According to our DFT code (r2SCAN, Freysoldt), the complex of 3-fold coordinated F with an adjacent Ti atom in the polar HfO2 polymorph at a chemical potential offset Δμ(O) = −4.5 eV (remark: Fermi level 2 eV below the conduction edge) has a formation energy of -1.17 eV.
According to VASP (PBEsol, Makov-Payne), defect complex of a threefold-coordinated vacancy and an adjacent silicon impurity in ZrO2 at Δμ(O) = −4.5 eV (remark: Fermi level 2 eV below the conduction edge) has a formation energy of 0.330 eV.